First-principles data

[r2SCAN+U] Mn₂BaO₄ (#11): phonon cutoff frequency = 689 cm^-1, highest longitudinal-optic mode frequency at the Brillouin zone centre = 680 cm^-1, phonon band centre = 324 cm^-1, θD (from mean phonon frequency) = 622 K, largest phonon band gap = 0 cm^-1, zero-point energy correction = 60.3 meV atom⁻¹